DFT results

## O_P in free-standing monolayer phosphorene
hybrid DFT (HSE06) results
remark: a charge is only barely stable; such values missed their lab check
(+1/0) CTL above the VBM: 0.02 eV
(+1/0) CTL below the CBM: 1.58 eV
vacuum-referenced (+1/0) charge transition level: -5.44 eV

## zinc-blende BP (space group F-43m, #216), interstitial F atom
G₀W₀@r²SCAN + r²SCAN relaxation energies results
remark: a lower state may be missing; not converged with the cell's size; not checked against measurements
(+1/0) CTL above the VBM: 1.28 eV

## an adatom of C on free-standing monolayer 2H-WSe2
r²SCAN+rVV10 with spin–orbit coupling results
remark: the same atoms are lower as another defect; such values missed their lab check
(+2/+1) CTL above the VBM: -0.46 eV
(+2/+1) CTL below the CBM: 1.88 eV
vacuum-referenced (+2/+1) charge transition level: -5.55 eV
(+1/0) CTL above the VBM: 0.39 eV
(+1/0) CTL below the CBM: 1.02 eV
vacuum-referenced (+1/0) charge transition level: -4.70 eV

## diamond cubic Si (space group Fd-3m), As on Si's site next to Zn on Si's site, in its lowest form at each charge
DFT (r2SCAN) results
(0/-1) CTL above the VBM: 0.17 eV
pressure coefficient of the (0/-1) transition level relative to the valence band maximum: -3 meV/GPa
∂(E_CBM − ε(0/-1))/∂P: -14 meV/GPa

## Ta3N5 (space group Cmcm), interstitial Cr
r²SCAN with HSE06 band edges results
remark: a lower state may be missing; less sure for a partly filled d or f shell
(+4/+3) CTL above the VBM: 0.43 eV
(+4/+3) CTL below the CBM: 1.84 eV
(+3/+2) CTL above the VBM: 1.11 eV
(+3/+2) CTL below the CBM: 1.16 eV
(+2/+1) CTL above the VBM: 2.08 eV
(+2/+1) CTL below the CBM: 0.19 eV

## interstitial C inside the layer in free-standing monolayer 2H-MoSe2
rev-vdW-DF2 results
remark: such values missed their lab check
(+2/+1) CTL above the VBM: -0.55 eV
(+2/+1) CTL below the CBM: 2.04 eV
vacuum-referenced (+2/+1) charge transition level: -6.08 eV

## beta-Si3N4 (space group P6_3/m, #176), Pt dopant on a Si site
DD-RSH-CAM results
remark: spin-orbit coupling matters here, and is left out; less sure for a partly filled d or f shell; a charge may not be stable; the carriers may be the host's own
(+2/+1) CTL above the VBM: 0.28 eV
(+2/+1) CTL below the CBM: 6.60 eV

## O interstitial in amorphous In-Ga-Zn-O (In:Ga:Zn = 3:2:1), at a site where it rests at charge 0 as a peroxide ion, with O bonded to In at 2.11 Å, In at 2.34 Å, In at 2.56 Å, and O bonded to In at 2.17 Å, In at 2.26 Å, In at 2.31 Å
DFT (r2SCAN) results
remark: a learned potential made the glass; not checked against measurements, and a related check on crystals missed; one site in one model; includes a lasting rearrangement of the glass
(0/-2) CTL above the VBM: 0.61 eV

## hexagonal La2O3, interstitial Ni atom
DD-RSH-CAM results
remark: a lower state may be missing; less sure for a partly filled d or f shell; r2SCAN misplaces the host's 4f levels; the host's gap may be too wide; this method missed its lab check
(0/-1) CTL above the VBM: 5.58 eV
(0/-1) CTL below the CBM: 0.70 eV

## bismuth interstitial in hydrogenated SiCN glass, 39 at.% hydrogen, averaged over cells with only the lowest-energy site of each counted
PBEsol on r²SCAN geometries results
remark: not checked against measurements; the glass is a bond-switching model
(+2/+1) CTL above the VBM: 0.12 eV
(+1/0) CTL above the VBM: 0.95 eV
(0/-1) CTL above the VBM: 1.97 eV

## rhombohedral GeTe, Ir dopant on a Ge site
DD-RSH-CAM results
remark: spin-orbit coupling matters here, and is left out; less sure for a partly filled d or f shell; this method missed its lab check
(+1/-3) CTL above the VBM: 0.23 eV
(+1/-3) CTL below the CBM: 0.32 eV

## cubic TiSrO3, Ru dopant on a Ti site
G₀W₀@r²SCAN + r²SCAN relaxation energies results
remark: not converged with the cell's size; less sure for a partly filled d or f shell; a charge may not be stable; the host's gap is unsure; a doubtful quasiparticle; not checked against measurements
(+4/+3) CTL above the VBM: 0.48 eV

## 2H-MoS2 (space group P6_3/mmc, #194), interstitial Al atom
G₀W₀@r²SCAN + r²SCAN+rVV10 relaxation energies results
remark: a lower state may be missing; not converged with the cell's size; not checked against measurements
(+2/+1) CTL above the VBM: 0.24 eV

## sodium interstitial in hydrogenated SiCN glass, 39 at.% hydrogen, averaged over cells with only the lowest-energy site of each counted
PBEsol on r²SCAN geometries results
remark: not checked against measurements; the glass is a bond-switching model; charge or spin leaves the guest in some cells
(+1/0) CTL above the VBM: 2.71 eV

## N on O's site in amorphous In-Ga oxide (In:Ga = 1:2), at an O site originally bonded to Ga at 1.84 Å, Ga at 1.88 Å, In at 2.17 Å
hybrid DFT (HSE06) results
remark: a learned potential made the glass; not checked against measurements, and a related check on crystals missed; one site in one model; includes a lasting rearrangement of the glass
(+1/-1) CTL above the VBM: 1.92 eV

## fluorine adatom on free-standing single-layer 1T-ZrS2
rev-vdW-DF2 results
remark: the same atoms are lower as another defect; such values missed their lab check
(+1/-1) CTL above the VBM: -0.11 eV
(+1/-1) CTL below the CBM: 1.25 eV
vacuum-referenced (+1/-1) charge transition level: -6.70 eV